Simulation summary

VASP (PBEsol) gives BP grown at 975 °C (anion share 0.5) with Be at a doping level of 10^19 cm⁻³ a log10 of the p-type carrier density in 1/cm³ of 18.87, an acceptor level EA of 0.0710 eV, a log₁₀(solubility/cm⁻³) of 19.27 and a supersaturation of the dopant of -0.118 eV.
band alignment in G0W0 (on r2SCAN's bands) gives TlSn2F5 (010) (P21/m, No. 11) (against: Si) an IP (G0W0) of 7.36 eV, an electron affinity χ at the G_0W_0 level of 2.10 eV, an electron barrier height Φe from silicon at the most stable surface calculated with G0W0 of 2.52 eV, a VBO relative to Si (G_0W_0, lowest-energy facet, positive for a VBM below that of Si) of 1.42 eV and a minimum band offset relative to Si (G0W0) of 1.42 eV.
DFT (r2SCAN) predicts that BN: monolayer hexagonal BN with 1 C and 1 O added, and 3 B removed, structure ea5308 has a total energy change from the initial state of -1.25 eV.
VASP (PBEsol with hybrid band edges) gives GaAs grown in a hydrogen ambient (10^−1 bar, 720 °C, anion share 0.4) with Be at a doping level of 10^16.6 cm⁻³ and given a post-growth anneal at 550 °C (remark: in holes, at the solubility limit) a log10 of the maximum achievable doping in cm⁻³ of 19.66.